Simulation summary

crystal & case & functional & remark & IR intensity per cell with the field normal to the surface [km/mol] \\
\hline
α-cristobalite SiO2(101) with 4.9 single silanols per nm² & band of the antisymmetric C-H stretch of CH3 bonded to Si (6 modes per cell) at the reacting site before the step O-SiMe3* + ZrCp(NMe2)3 → O-Zr(C5H5)(NMe2)2* + SiMe3(NMe2) (earlier: SiMe3(NMe2) binds at O-H and loses NMe2 as HNMe2), 1.6 nm² cell & GGA-PBEsol & not checked against measurements & 7.7 \\
amorphous InGaZnO4 with 6.9 OH per nm² & band of the Ga-O stretch of OH bonded to Ga (one mode per cell) at the reacting site before the step O-H* + SiH3(NiPr2) → O-SiH3* + HNiPr2, 1.2 nm² cell & GGA-PBEsol & not checked against measurements; one small patch, and a learned potential made the glass & 19 \\